Calculated properties

At the CHGNet 0.3.0 (machine-learned potential) level, cadmium zinc sulfide (Cd2ZnS3) (space group P3m1, no. 156) shows a cell volume per atom of 24.2 A^3/atom.
According to GGA-PBEsol, Ag2RbPS4 (space group I-42m) has a cell volume per atom of 22.4 A^3/atom.
At the r²SCAN level, intermetallic InHf2Ti (space group P4/mmm, no. 123) shows a cell volume per atom of 20.8 A^3/atom.
According to HISS, Mg3GeO (space group Imma, no. 74) has a cell volume per atom of 14.7 A^3/atom.